BaSiClF<sub>5</sub> (I4mm) was studied in AM05 (remark: doubtful: the cell and its end members may not have kept one structure), where its mixing energy relative to BaSiF<sub>6</sub> and BaSiCl<sub>6</sub> in the Fm-3m structure equals -8.025 meV/atom. BaSiCl5F (I4mm) was studied in rSCAN (remark: doubtful: it includes the strain energy of another functional's geometry), where its mixing energy relative to BaSiF<sub>6</sub> and BaSiCl<sub>6</sub> in the Fm-3m structure equals -8.963 meV/atom.